First-principles data

| compound | symmetry | theory | effective e_33 along the optimum direction [C/m²] | maximum longitudinal piezoelectric strain coefficient [pC/N] | largest shear piezoelectric strain coefficient [pC/N] | magnitude of the piezoelectric charge constant under hydrostatic pressure [pC/N] | largest longitudinal piezoelectric voltage constant [mV m/N] | max. thickness-mode k² [%] |
|---|---|---|---|---|---|---|---|---|
| Ga4B6O15 | R3, rhombohedral | r2SCAN | 0.20 | 2.3 | 4.5 | 0.5 | 41.9 | 0.5 |